DFT results

At the r²SCAN level, monoclinic ordered ScAgAl0.5In0.5 in Pm, no. 6 shows an average distance from Al to its 3 nearest neighbors of 2.671 Å.

At the HSEsol level, NbGa3 in I4/mmm (+0.8% uniaxial strain along [001]) shows a calculated energy gap of 0.00 eV.